According to RPBE//rev-vdW-DF2, (CH3)2NNH2* → CH3N(CH2)NH2* + H* on Rh(111) precovered with 6.0 Cl/nm² (A = 1.01 nm²) has a barrier height from the adsorbed reactant to the transition state of 0.85 eV and a transition-state destabilization relative to the clean surface, both energies referenced to the gas (positive = less stable) of 0.35 eV.